Calculated properties

SevenNet-l3i5 (machine-learned potential) run on PbTiO2Te (P4mm) finished: lowest optical phonon at the zone centre (negative if imaginary) = 53.28 cm⁻¹
MACE-MPA-0 (machine-learned potential) run on Mo6SiAs (Pm-3) finished: lowest optical phonon at the zone centre (negative if imaginary) = 103.0 cm⁻¹
SevenNet-l3i5 (machine-learned potential) run on TaCr2 (P63/mmc), pressure: 15 GPa finished: lowest optical phonon at the zone centre (negative if imaginary) = 82.40 cm⁻¹
GGA-PBEsol run on fluorite-type SiO2 (Fm-3m) finished: lowest optical phonon at the zone centre (negative if imaginary) = 286.8 cm⁻¹, mean electronic relative permittivity = 4.356 [measured: SiO2 (α-quartz, P3121): electronic permittivity 2.4]